Simulation summary

rhombohedral Ti2V3Mo [R-3m]
functional: HSE
B0: 183 GPa

rhombohedral Ge5Si5C4 [R3m]
functional: MACE-MPA-0 (machine-learned potential)
average volume per atom: 15.4 Å^3/atom